[GGA-PBE] monoclinic Ni8Nb3 in C2/m: density of states within about 0.4 eV of the Fermi level = 0.603 states/eV per atom
[GGA-PBE] hexagonal Fe2Ta in P63/mmc: density of states within about 0.4 eV of the Fermi level = 1.290 states/eV per atom, spin polarisation near the Fermi level = -10.15 %, largest spin moment on one atom = 1.353 μB
[SCAN] D019 ZrNi3 in P63/mmc: density of states within about 0.4 eV of the Fermi level = 0.340 states/eV per atom
[r2SCAN meta-GGA] NaCl-type SnAs: density of states within about 0.4 eV of the Fermi level = 0.334 states/eV per atom